Crystal & Space group & Case & Theory & Result \\
\hline
Cu1 I2 & - & nanosheet & PBEsol & average nearest-neighbor distance 2.731 Å; thickness between the outermost atoms 3.193 Å; cell length a 3.837 Å; avg. NN distance at the Cu site (6 neighbors) 2.731 Å \\
C3 Ge1 Sn4 & No. 156 & -3.6% biaxial strain parallel to (11-20), zero out-of-plane strain & rev-vdW-DF2 & average nearest-neighbor distance 2.206 Å; shortest C nearest-neighbour distance 2.157 Å; longest C bond length in the first coordination shell 2.209 Å \\